GGA-PBEsol gives the band of the bend of NH bonded to Mo and Si (the lower in wavenumber of 2 such; one mode per cell) at the reacting site after the step N-H* + MoO2Cl2 → N-MoO2Cl* + HCl on 2×1-reconstructed (100) face of silicon with each row consisting of identically oriented NH2–Si–Si–H dimers (in-plane cell area of 1.2 nm²) (remark: not checked against measurements; the product may have lower forms; rough, from few k-points) an IR intensity per cell summed over both in-plane directions of 81 km/mol.